Computed values

Calculations on the Σ11 (77-1)/(-5-57)[1-10] asymmetric tilt grain boundary in rock-salt MgO with r2SCAN (remark: not checked against measurements) yield a grain boundary energy of 2.466 J/m2 and a ΔV/A of 0.55 Å.
Calculations on the asymmetric 38.8° grain boundary (-8 -11 10)/(16 -5 -2) (Σ95) in bcc Mo with r2SCAN (remark: not checked against measurements) yield a grain boundary energy of 2.27 J/m2.
Calculations on the (336̄2) twin boundary of WC (WC structure) with RPBE (remark: not checked against measurements) yield a grain boundary energy of 3.742 J/m2.
With r2SCAN, we obtain for the (101)[010] symmetric tilt grain boundary in C11b MoSi₂ (remark: not checked against measurements) a grain boundary energy of 0.573 J/m2 and a ΔV/A of 0.07 Å.
Calculations on Σ3 [11̄0] tilt ATGB in fcc Rh with (441) and (225) terminating planes with PBEsol (remark: the same calculation in r2SCAN missed its lab check) yield a grain boundary energy of 0.793 J/m2.
With PBEsol, we obtain for the Σ13 (431)[-111] symmetric tilt grain boundary in fluorite NiSi2 (remark: not checked against measurements) a grain boundary energy of 1.004 J/m2.
With RPBE, we obtain for the Σ13 (31-40) twin boundary in WC-type TaN (remark: not checked against measurements; a lower structure may exist) a grain boundary energy of 1.715 J/m2.
Calculations on the Σ7 (321)[-111] symmetric tilt grain boundary in fcc Au with RPBE (remark: the same calculation in r2SCAN missed its lab check) yield a grain boundary energy of 0.289 J/m2.
With RPBE, we obtain for the (210)-twin boundary in the C54 form of TiSi₂ (a < b < c) (remark: not checked against measurements) a grain boundary energy of 1.551 J/m2.
With PBEsol, we obtain for the (1 1̄ 0 1)/(5̄ 6 1̄ 7̄) asymmetric grain boundary (85°) in hcp Ru (remark: not checked against measurements) a grain boundary energy of 1.96 J/m2.
With HSE06, we obtain for the Σ19 (532)[-111] symmetric tilt grain boundary in diamond-cubic Si (remark: not checked against measurements) a grain boundary energy of 0.875 J/m2.
With PBEsol, we obtain for the asymmetric 90° grain boundary (-2 -2 1)/(1 2 -2) in C49 ZrSi2 (remark: not checked against measurements; nearly the same lattice carries on across it, as at a twin) a grain boundary energy of 0.81 J/m2.
With r2SCAN, we obtain for the [11̄0] Σ3 asymmetric tilt GB of face-centered cubic Al, boundary plane (7 7 1̄1)/(5̄ 5̄ 13) (remark: this method missed its lab check) a grain boundary energy of 0.517 J/m2 and a ΔV/A of 0.34 Å.
Calculations on the Σ5 (001) twist grain boundary in diamond-cubic C with PBEsol (remark: not checked against measurements) yield a grain boundary energy of 4.667 J/m2.
With HSE06, we obtain for the (-311) twin boundary in monoclinic HfO2 (remark: not checked against measurements) a grain boundary energy of 1.204 J/m2.
With PBEsol, we obtain for the Σ25 (534)[11-2] symmetric tilt grain boundary in CsCl-type RuAl (remark: not checked against measurements) a grain boundary energy of 1.372 J/m2.
Calculations on the (3 3 10)[1-10] symmetric tilt grain boundary in C11b WSi2 with PBEsol (remark: not checked against measurements) yield a grain boundary energy of 2.244 J/m2.
With r2SCAN, we obtain for Σ3 [11̄0] tilt ATGB in fcc Ir with (552) and (112) terminating planes (remark: this method missed its lab check) a grain boundary energy of 0.777 J/m2 and a ΔV/A of 0.16 Å.
With r2SCAN, we obtain for the asymmetric 40.5° grain boundary (5 -14 3)/(-5 -13 6) (Σ23) in fcc Ag (remark: not checked against measurements) a grain boundary energy of 0.6 J/m2.
Calculations on the asymmetric Σ3 (111̄)/(1̄1̄5) tilt boundary about [11̄0] in rock-salt-structured TiN with PBEsol (remark: not checked against measurements; a lower structure may exist) yield a grain boundary energy of 2.675 J/m2.
Calculations on the (-111) twin boundary in β-Ga2O3 with PBEsol (remark: not checked against measurements) yield a grain boundary energy of 1.064 J/m2.
With r2SCAN, we obtain for the Σ19 (331)[1-10] symmetric tilt grain boundary in fluorite CoSi2 (remark: not checked against measurements) a grain boundary energy of 0.903 J/m2 and a ΔV/A of 0.10 Å.
Calculations on the (431) twin boundary in θ-CuAl2 with PBEsol (remark: not checked against measurements) yield a grain boundary energy of 0.500 J/m2.
Calculations on the symmetric Σ57 (774) tilt boundary about [11̄0] in bcc-Ta with RPBE (remark: the same calculation in r2SCAN missed its lab check) yield a grain boundary energy of 1.384 J/m2.